Simulation summary

[r²SCAN+rVV10 shifted to the HSE06 gap] Fe2VSe3 (space group P21/m): zero-frequency electronic refractive index = 3.65, ε∞ = 13.3, refractive index n (λ = 589 nm) = 3.45, long-wavelength refractive-index anisotropy = 1.282, Δn(589 nm) = 0.711, photon energy hν at the 1 per micron onset of direct absorption = 0.86 eV